Formula  System  Functional  Remark  ¹⁷O quadrupole coupling constant (C_Q) [MHz]  EFG asymmetry parameter η
amorphous InGaZnO4 with a low mass density of 5.53 g cm⁻³  O atom (bonded to 1 In, 1 Ga and 2 Zn; 3.28 Å from the defect) at an O vacancy holding one H (charge -1; as H on metal; the missing O was bonded to 2 In and 1 Zn; nearest metals Zn at 1.7 Å, In at 1.7 Å, In at 2.3 Å, Zn at 3.2 Å and In at 3.3 Å)  DFT (r2SCAN)  such values missed their lab check; a learned potential made the glass; metals trap two of the electrons, and in HSE06 such forms are almost never as stable as charge +1  2.33  0.78